Computed values

## A-type lanthanum oxide, lanthanum-site copper, net magnetization 1 μB (q = -1), 0 μB (q = -2)
r²SCAN results
remark: it has rearranged away from the named sites; the host also self-traps holes; such energies were too low in their lab check
vertical emission energy for radiative hole capture at charge state -2: 0.40 eV
vertical photoionisation energy for hole release from charge state -1: 3.67 eV

## 2H-aluminum nitride, nitrogen–aluminum divacancy, net magnetization 1 μB (q = -1), 0 μB (q = -2)
DD-r²SCAN results
remark: such values missed their lab check
vertical emission energy for radiative capture of an electron by the defect in charge state -1: 2.26 eV
E_abs for electron photoemission to the conduction band from q = -2 (vertical): 4.52 eV
vertical emission energy for radiative hole capture at charge state -2: 2.13 eV
vertical photoionisation energy for hole release from charge state -1: 4.39 eV

## monoclinic zirconia, zirconium-site platinum, spin magnetic moments of 1 and 0 μB in charge states -3 and -4, respectively, metastable in charge state -4
HISS results
remark: one charge is never the lowest (negative U); it has rearranged away from the named sites; a lower electronic state was found; the host also self-traps holes; such values missed their lab check
vertical emission energy for radiative hole capture at charge state -4: 3.82 eV

## baddeleyite-type hafnium oxide, hafnium-site silicon adjacent to oxygen-site carbon, O sublattice position coordinated by 3 Hf atoms, mean separation 2.08 Å, total spin magnetization 1 μB (charge state +3), 0 μB (charge state +2)
DD-r²SCAN results
remark: it has rearranged away from the named sites; such values missed their lab check
vertical emission energy for radiative capture of an electron by the defect in charge state +3: 1.96 eV
E_abs for electron photoemission to the conduction band from q = +2 (vertical): 4.93 eV

## monoclinic gallium oxide, oxygen-site sulfur, O sublattice position coordinated by 3 Ga atoms, mean separation 1.91 Å, total spin magnetization 1 μB (charge state +1), 0 μB (charge state 0)
r²SCAN results
remark: one charge is never the lowest (negative U); such energies were too low in their lab check
vertical emission energy for radiative capture of an electron by the defect in charge state +1: 1.79 eV

## C [Fd-3m], Y on C's site, net spin 1 μB at charge +2 and 0 μB at charge +1
HSE06 results
remark: may be a broken-symmetry spin state; the spin is unsure; such energies were too low in their lab check
vertical emission energy for radiative capture of an electron by the defect in charge state +2: 4.82 eV
vertical photoionisation energy for hole release from charge state +2: 0.47 eV

## diamond cubic silicon [Fd-3m, #227], substitutional cadmium, net magnetization 2 μB (q = 0), 1 μB (q = -1)
DD-r²SCAN results
remark: the spin is unsure; such values missed their lab check
vertical emission energy for radiative capture of an electron by the defect in charge state 0: 0.55 eV
E_abs for electron photoemission to the conduction band from q = -1 (vertical): 0.77 eV
vertical emission energy for radiative hole capture at charge state -1: 0.37 eV
vertical photoionisation energy for hole release from charge state 0: 0.60 eV

## alpha-quartz silica [P3221, #154], interstitial fluorine adjacent to silicon-site hafnium, spin magnetic moments of 1 and 0 μB in charge states 0 and -1, respectively, metastable in charge state 0
HSE06 results
remark: such energies were too low in their lab check
vertical emission energy for radiative capture of an electron by the defect in charge state 0: 3.81 eV
E_abs for electron photoemission to the conduction band from q = -1 (vertical): 7.37 eV
vertical emission energy for radiative hole capture at charge state -1: 0.45 eV
vertical photoionisation energy for hole release from charge state 0: 4.01 eV

## 4H-silicon carbide, carbon self-interstitial adjacent to silicon-site scandium, k-type Si site, M = 1 μB (q = 0), M = 0 μB (q = -1), metastable structure at q = -1
HSE06 results
remark: such energies were too low in their lab check
vertical emission energy for radiative capture of an electron by the defect in charge state 0: 0.53 eV
E_abs for electron photoemission to the conduction band from q = -1 (vertical): 1.68 eV
vertical emission energy for radiative hole capture at charge state -1: 1.46 eV
vertical photoionisation energy for hole release from charge state 0: 2.61 eV

## rutile titanium dioxide [P42/mnm, #136], titanium-site molybdenum, net magnetization 0 μB (q = +2), 1 μB (q = +1)
HISS results
remark: depends on the cell's size; the host also self-traps holes; such values missed their lab check
vertical emission energy for radiative hole capture at charge state +1: 1.26 eV
vertical photoionisation energy for hole release from charge state +2: 3.64 eV

## HfZrO4 [Pc], S on O's site, on the O site with 2 Hf + 2 Zr neighbours at a mean 2.19 Å, net spin 0 μB at charge +4 and 1 μB at charge +3, in a metastable form at charge +3
HSE06 results
remark: it has rearranged away from the named sites; one charge is never the lowest (negative U); such energies were too low in their lab check
vertical emission energy for radiative capture of an electron by the defect in charge state +4: 0.69 eV
E_abs for electron photoemission to the conduction band from q = +3 (vertical): 5.55 eV

## alpha-Al2O3 [R-3c], Ni on Al's site, net spin 1 μB at charge 0 and 2 μB at charge -1
r²SCAN results
remark: such energies were too low in their lab check
vertical emission energy for radiative capture of an electron by the defect in charge state 0: 4.05 eV
E_abs for electron photoemission to the conduction band from q = -1 (vertical): 6.35 eV
vertical emission energy for radiative hole capture at charge state -1: 0.80 eV
vertical photoionisation energy for hole release from charge state 0: 3.10 eV